First-principles data

When barium bismuth oxide (BaBi2O6) (P-31m, No. 162) is calculated with r2SCAN meta-GGA, the enthalpy of formation is -1.5 eV/atom. We ran r2SCAN meta-GGA on ruthenium gallium arsenide (Ru2GaAs) (P2_1, No. 4) and found that its enthalpy of formation is -0.3 eV/atom. When Zn2GeO4 (R-3, No. 148) is calculated with r²SCAN+rVV10, the enthalpy of formation is -1.8 eV/atom. We ran r²SCAN+rVV10 on tantalum molybdenum gallium carbide (Ta3MoGa2C3) (R3m, No. 160) and found that its enthalpy of formation is -0.5 eV/atom. When BiScTeO6 (P-31c, No. 163) is calculated with r2SCAN meta-GGA, the enthalpy of formation is -2.0 eV/atom. We ran r2SCAN meta-GGA on Ra4TiO6 (Amm2) and found that its enthalpy of formation is -2.9 eV/atom. When zirconium indium boride (ZrInB) (P-3m1, No. 164) is calculated with r²SCAN+rVV10, the enthalpy of formation is -0.6 eV/atom. We ran r2SCAN meta-GGA on yttrium nickel telluride (Y3NiTe2) (C2/m, No. 12) and found that its enthalpy of formation is -1.1 eV/atom. We ran r2SCAN meta-GGA on Li2Sc2Hf2N5 (P-3m1) and found that its enthalpy of formation is -1.8 eV/atom. We ran r2SCAN meta-GGA on ErPt intermetallic (Cmcm, No. 63) and found that its enthalpy of formation is -1.4 eV/atom. Experimentally, ErPt (phase not stated) has a formation enthalpy of -237 kJ/mol (298 K, high temperature calorimetry). We ran r2SCAN meta-GGA on BeGeB2N4 (I-4, No. 82) and found that its enthalpy of formation is -0.9 eV/atom. When Sc9ThN10 (P4/m) is calculated with r2SCAN meta-GGA, the enthalpy of formation is -2.1 eV/atom. When Pb2InTe2I (Cmcm, No. 63) is calculated with r2SCAN meta-GGA, the enthalpy of formation is -0.5 eV/atom. We ran r2SCAN meta-GGA on manganese iron nitride (Mn5FeN2) (Cmmm, No. 65) and found that its enthalpy of formation is -0.3 eV/atom. When LiZr3Rh2N (Fd-3m) is calculated with r2SCAN meta-GGA, the enthalpy of formation is -1.0 eV/atom. We ran r2SCAN meta-GGA on potassium lanthanum niobium oxide (KLaNb4O12) (Pmn2_1, No. 31) and found that its enthalpy of formation is -3.1 eV/atom.